DFT results

formula	symmetry	case	functional	remark	result
substitutional N on an O site with added H near the amorphous Al₂O₃/amorphous In₃GaZn₂O₈ interface	-	in the amorphous In₃GaZn₂O₈, 0.1 Å away from interface 1	TASK	one site in one model; the glass itself may hold the carrier; the passivant doesn't stay bonded at the defect; includes a wider rearrangement of the stack; its depth differs with its charge; the same calculation in HSE06 missed its lab check	transition level above valence band of amorphous In3GaZn2O8 (+5/0) 0.86 eV
O vacancy near the Al₂O₃/In-terminated InP(001) interface	-	1.1 Å into the amorphous Al2O3 from interface 1, the upper cation-terminated (001) face of InP against Al2O3, total charge +1, reaction: H in the O vacancy → the vacancy + H on a nearby anion	DFT (r2SCAN)	one path at one site in one model; the end is hardly a minimum; the products have a lower arrangement; the end differs between HSE06 and r2SCAN; only H's modes are counted, with one too many at the saddle; not checked against measurements	zero-point correction to the forward barrier (with hydrogen) 0.126 eV; zero-point correction to the forward barrier (with deuterium) 0.089 eV; zero-point correction to the reverse barrier (with hydrogen) -0.001 eV; zero-point correction to the reverse barrier (with deuterium) -0.001 eV; zero-point correction to the reaction energy (with hydrogen) 0.127 eV; zero-point correction to the reaction energy (with deuterium) 0.090 eV
wurtzite-phase Al₀.₆₇Sc₀.₃₃N (0001) layer between two grounded Ti-terminated TiN (111) contacts	-	8 cation planes, ordered alloy, zigzag minority-cation chains, rock-salt TiN matched to film, abrupt, single domain, W-for-metal swap in the first electrode plane at the top interface, polarized away from the top interface	r2SCAN+rVV10	not checked against measurements; the electrode is strained by up to 5.6%; an electrode reconstructed	shift of the top interface's electron barrier from the unmodified interface's 0.00 eV
alpha-aluminium oxide	#167	Co_Al, overall spin moment 1 μB when the defect charge is +1, 0 μB when it is 0	HISS	this method missed its lab check	transition level above valence band (+1/0) 1.31 eV; transition level below conduction band (+1/0) 8.13 eV
In-substituted m-phase ZrO₂ (P21/c) with an In cation fraction of 6.25% and a compensating O-vacancy fraction of 1.56%	-	epitaxially strained to the (001) plane of the polar phase at -2% biaxial strain, in its own lowest-energy orientation, single Zr₃₀In₂O₆₃ SQS	r2SCAN+rVV10	not checked against measurements	energy relative to the polar Pca21 film -25.0 meV per formula unit
HfSiO4	I41/amd	La on Hf's site next to Ti on Hf's site, charge -1	DFT (r2SCAN)	such values missed their lab check, which had only other elements	initial-state Hf 4f binding-energy shift from the perfect crystal (one atom 5.0 Å from the defect's centre) -0.59 eV
vacant In site near the boundary between Al₂O₃ and In₀.₅Ga₀.₅As(110)	-	interface 2 (lower In₀.₅Ga₀.₅As (110) vs Al₂O₃), 2.6 Å into In₀.₅Ga₀.₅As, site with 4 As bonds	hybrid DFT (HSE06)	one site in one model; one charge is only metastable; includes a wider rearrangement of the stack; the defect moves or rebonds away from this site; not converged with the cell's size; an unsure charge correction; this method missed its lab check; includes rebonding	vertical level above valence band of In0.5Ga0.5As (charge 0 to -1) 0.94 eV; relaxation energy after the vertical transition (charge 0 to -1) 2.27 eV; mass-weighted displacement ΔQ between the charge states (0/-1) 32.5 amu^½ Å
[Cr(CH₃N₅)₂(OH)₂(H₂O)₂]⁺ dissolved in water	-	octahedral, quartet, ligand bound by 2 ring N, protonated at ring N ×2; ligand, in any protonation state: 5-aminotetrazolate	ωB97M-V/SMD//B3LYP-D4 with 12 explicit outer waters	-	total intrinsic atomic orbital charge on the outer waters 0.18 e
aqueous cleavage of the B-O bond of B(OH)2-OPO(OH)2 (a cluster model of borophosphosilicate glass) by H3PO4	-	plus 3 explicit H2O, etchant conc. 1 M, proceeding associatively	LC-ωPBE-D3(BJ)/SMD//B3LYP-D4	this method missed its lab check; the change with temperature is unreliable; a lower path may exist	log10 of the Eyring rate per bond in s⁻¹ (80 °C, 1 mol/L of etchant) 8.8; log10 of the Eyring rate per bond in s⁻¹ (160 °C, 1 mol/L of etchant) 7.5
bare Cu(100)	-	ordered monolayer of the thiol C11H25NS (R-SH → RS* + ½ H2, R = 11-aminoundecyl), 3.94 molecules per nm², 1 per cell	optB88-vdW on rev-vdW-DF2 geometries	not checked against measurements; without the metal adatoms that real thiolates bind	reaction energy per molecule (from the uncoated surface and the gas, negative if favourable) -2.75 eV
hafnium dioxide	#29	F_O-La_Hf pair, charge -1, spin 1/2, on the O site with 3 Hf at a mean 2.10 Å, about C1 symmetry, nucleus: Hf with 7 O at 2.03 to 2.26 Å, 5.74 Å from the atom with the most spin	PBEsol on HSE06 geometries	this charge is never the stable one; the electron may be partly the host's own	net spin on the atom (in its Voronoi cell) 0.005 electrons
CH₃CH(CH₃)OH(ads) → CH₃CH(CH₃)O(ads) + H(ads) on Ir(111) at a Cl precoverage of 7.8 nm⁻²	-	supercell area of 1.03 nm²	harmonic transition-state theory on r2SCAN+rVV10//rev-vdW-DF2	the same calculation in rev-vdW-DF2 missed its lab check on clean surfaces' barriers; the barrier may be too high, as the path starts above the reactants' lowest state; the search may have missed a lower arrangement of the layer; may be too fast, as any rise to the separated fragments isn't counted	log10 of the reaction probability per collision from the gas (300 °C, if the layer doesn't block it) -10.6
hexagonal La2O3	P-3m1	Cr on La's site, net spin 3 μB at charge 0 and 4 μB at charge -1	DFT (r2SCAN)	the carrier changes its orbital on the way; one vibration describes it poorly; the host also self-traps holes; such barriers missed their lab check, and real ones can be far lower	Marcus capture barrier (hole capture at charge -1) 0.14 eV
amorphous In-Ga-Zn-O (In:Ga:Zn = 1:4:1)	-	O atom (bonded to 1 In and 2 Ga; 3.85 Å from the defect) at an O vacancy holding one H (charge -1; as H on metal; the missing O was bonded to 1 In and 2 Ga; nearest metals In at 1.8 Å, Ga at 1.8 Å, Ga at 2.4 Å, Ga at 3.2 Å and Ga at 3.3 Å)	HSE06 on r2SCAN geometries	such values missed their lab check; a learned potential made the glass; metals trap two of the electrons, and in HSE06 such forms are almost never as stable as charge +1	quadrupole coupling C_Q of ¹⁷O 5.46 MHz
Mo3Al	Pm-3n	W on Mo's site, rich limits set by the pure elements or spontaneous vacancies, ignoring other compounds	RPBE on r2SCAN geometries	not checked against measurements	solution energy (Mo-rich, W from bulk W) 0.22 eV; solution energy (Al-rich, W from bulk W) -0.09 eV
the reaction Ni(CO)4* → Ni(CO)3* + CO* on Ni/Si-terminated NiSi(111) precovered with 3.5 CH3 per nm²	-	1.16 nm² cell	harmonic transition-state theory on RPBE//rev-vdW-DF2	the layer rearranges into a higher form than its reference, and a lower one may exist; may be too fast, as any rise to the separated fragments isn't counted	log10 of the reaction probability per collision from the gas (300 °C, if the layer doesn't block it) -18.7
gas-phase dissociation MnCp(C2H4)(CO)2 → MnCp(CO)2 + C2H4	-	-	r2SCAN-D4//ωB97X-D3(BJ)	not checked against measurements; the double hybrid and the other functionals disagree; a ground state's spin is unsure	bond dissociation energy at 0 K 1.47 eV
tantalum metal	#229	Ir randomly substituted for Ta, concentration of 12.0 per 100 host sites, no thermal vibrations, isotropic average	r2SCAN + Kubo-Greenwood on PBEsol geometries	-	residual resistivity 31.4 μΩ cm; residual resistivity per defect concentration 2.6 μΩ cm per % of sites
amorphous In-Ga-Zn-O (In:Ga:Zn = 1:2:1)	-	O atom (bonded to 3 Ga; 2.97 Å from the defect) at an O vacancy (charge +2; the missing O was bonded to 2 Ga and 1 Zn; nearest metals Ga at 2.5 Å, Zn at 2.7 Å, Ga at 2.7 Å, Ga at 2.9 Å and Ga at 3.1 Å)	DFT (r2SCAN)	not checked against measurements; a learned potential made the glass; without the cell's charged background, about 0.2 eV higher per unit of positive charge; with the core hole its sign may differ	initial-state O 1s binding-energy shift (relative to its element's mean in the defect-free film) 0.62 eV; initial-state O 1s binding-energy shift (relative to the same atom without the defect) 0.35 eV
Ru(CH3)Cp(CO)2 adsorbed on Ru(0001) precovered with 6.3 CH3 per nm²	-	supercell area of 1.59 nm²	RPBE//rev-vdW-DF2	the same calculation in rev-vdW-DF2 missed its lab check on clean surfaces; the layer rearranges into a higher form than its reference, and a lower one may exist; it may split as it lands; the search may have missed a lower arrangement of the layer	change in adsorption energy from the clean surface (positive if weaker) 2.16 eV
the gas-phase protolysis SiH2(CH3)2 + H2 → SiH3CH3 + CH4	-	-	r2SCAN-D4//ωB97X-D3(BJ)	the same calculation in ωB97M-V missed its lab check on activation energies	activation enthalpy at 298 K (from separated reactants, singlet path) 281.2 kJ/mol
the reaction Al(CH3)3* → Al(CH3)2* + CH3* on Rh(111) precovered with 1.3 hfac per nm²	-	1.57 nm² cell, hfac: hexafluoroacetylacetonate	optB88-vdW//rev-vdW-DF2	the same calculation in rev-vdW-DF2 missed its lab check on clean surfaces' barriers	energy of the transition state relative to the gas-phase reactant -2.30 eV
the reaction Si3H8* → SiH3SiH2* + SiH3* on Si-terminated TaSi2(10-12) precovered with 15.7 F per nm²	-	1.53 nm² cell	rev-vdW-DF2	this method missed its lab check on clean surfaces' barriers; the surface itself rearranges; the layer rearranges into a lower form than its reference; an adsorbed state may be short-lived; the layer has a lower arrangement that the search missed; counts from the reactant's rearranged layer; the search may have missed a lower arrangement of the layer; may include a further rebuilding of the surface; no saddle, and the path may rise further	energy of the proposed path's top above the separately adsorbed products 3.27 eV
amorphous In2O3	-	one H2 molecule, at one cell's lowest site, centred 2.08 Å from the nearest atom of the undisturbed glass, closest contact H to O 1.89 Å, at rest	r2SCAN+rVV10	a learned potential made the glass; for the intact gas, which may also react with the glass	Bader charge of the molecule -0.02 e; bond length in the molecule 0.765 Å; largest displacement of an atom of the glass 0.20 Å; strain energy of the glass 0.10 eV
zirconium diboride	#191	In interstitial migration	DFT (r2SCAN)	not checked against measurements; may not be converged with the cell's size; a lower path may be missing	solution energy at the highest saddle (against bulk In) 15.44 eV
amorphous InGaZnO₄ capped with amorphous Al₂O₃	-	In atom (bonded to 4 O at 2.11 to 2.21 Å; 2.6 Å from the defect's centre; 0.4 Å into the amorphous Al2O3 from the interface) at an O vacancy with added 2 F (charge 0; 2.3 Å into the amorphous Al2O3 from the interface) in a stack	r2SCAN ΔSCF on HSE06 geometries	atoms' shifts narrowly missed their lab check; one small model of the interface	core-level In 3d binding-energy shift (relative to the same atom without the defect) 0.52 eV
niobium disilicide	#180	P on Si's site near Si on Nb's site	RPBE	not checked against measurements	formation energy relative to that of off-center P on Nb's site -0.06 eV
amorphous In-Ga oxide (In:Ga = 1:5)	-	Ga atom (bonded to 5 O; 3.02 Å from the defect) at interstitial H (charge +1; as a hydroxyl; nearest metals Ga at 2.2 Å, Ga at 2.5 Å, In at 2.6 Å, Ga at 2.8 Å and Ga at 3.0 Å)	DFT (r2SCAN)	such values missed their lab check; a learned potential made the glass	quadrupole coupling C_Q of ⁷¹Ga -13.7 MHz; field-gradient asymmetry η 0.37
cobalt interstitial in amorphous Al₂SiO₅	-	charge state q = +2, lowest-energy site per supercell, averaged over supercells	DFT (r2SCAN)	this method missed its lab check; a learned potential made the glass	distance from Co to its nearest atom 1.96 Å
individual Os atom on the (111) surface of Au	-	-	transition-state theory on RPBE with r2SCAN+rVV10's prefactor	the same calculation in r2SCAN+rVV10 missed its lab check on barriers; only a scale, as the barrier is under 3 kT	rate per path of hopping in the easiest direction (100 °C) 1.2e+11 s⁻¹; rate per path of hopping in the easiest direction (250 °C) 2.8e+11 s⁻¹; rate per path of hopping in the easiest direction (400 °C) 4.4e+11 s⁻¹
product complex of the gas-phase protolysis Ru(acac)3 + HI → Ru(acac)2I + Hacac	-	doublet; Hacac: acetylacetone (enol), acac: acetylacetonate	ωB97X-D3(BJ)	-	H-O distance (bond that the reaction forms) 1.00 Å; H-O Mayer bond order (bond that the reaction forms) 0.90
cubic diamond (carbon)	-	Be_C-Sn_C pair, charge -1, spin 1/2, about C3v symmetry, nucleus: C with 4 C at 1.52 to 1.54 Å, 3.51 Å from the atom with the most spin, mean of 3 alike	r2SCAN on HSE06 geometries	in a test radical the isotropic part was over 25% off the all-electron value	isotropic ¹³C hyperfine coupling a 39.4 MHz; axial ¹³C hyperfine coupling b (A∥ = a + 2b) 2.63 MHz